Simulation summary

At the DFT (r2SCAN) level, interstitial silicon in α-aluminium oxide (R$\bar{3}$c, #167) (q = +4) shows a Si–O distance to the 6 nearest O neighbors of 1.77 Å, a Si–O stretching force constant for the 6 nearest O neighbors of 7.6 eV/Å², a Si–Al distance to the 2 nearest Al neighbors of 2.33 Å and a Si–Al stretching force constant for the 2 nearest Al neighbors of 13.2 eV/Å².

At the hybrid DFT (HSE06) level, silicon on the indium site in bixbyite indium sesquioxide (Ia$\bar{3}$, #206) (indium site of S$_6$ point symmetry, defect with charge +1 e) shows a Si–O distance to the 6 nearest O neighbors of 1.86 Å and a Si–O stretching force constant for the 6 nearest O neighbors of 0.9 eV/Å².

According to hybrid DFT (HSE06), Si on Ge's site in rutile GeO2 (P42/mnm) (neutral) has a Si–O distance to the 4 nearest O neighbors of 1.80 Å, a Si–O stretching force constant for the 4 nearest O neighbors of 5.1 eV/Å², an interatomic distance r between Si and its 5th–6th closest O atoms of 1.85 Å and a bond-stretching force constant k between Si and its 5th through 6th closest O atoms of 1.0 eV/Å².

At the DFT-PBEsol level, Si on In's site in ZnInGaO4 (R3m) (ordered model, charge +1) (remark: its small supercell probably lowers the symmetry) shows a Si–O distance to the 2 nearest O neighbors of 1.87 Å, a Si–O stretching force constant for the 2 nearest O neighbors of 1.9 eV/Å², a d(Si–O) for the 3rd–5th nearest O atoms of 1.88 Å, a Si–O stretching force constant for the 3rd to 5th nearest O atoms of 1.3 eV/Å², a 6th shortest Si–O interatomic distance of 1.90 Å and a Si–O stretching force constant for the 6th nearest O atom of 0.3 eV/Å².

According to DFT-PBEsol, silicon on the tin site in rutile stannic oxide (P4$_2$/mnm, #136) (neutral charge state) has a Si–O distance to the 4 nearest O neighbors of 1.86 Å, a Si–O stretching force constant for the 4 nearest O neighbors of 1.9 eV/Å², an interatomic distance r between Si and its 5th–6th closest O atoms of 1.89 Å and a bond-stretching force constant k between Si and its 5th through 6th closest O atoms of 0.2 eV/Å².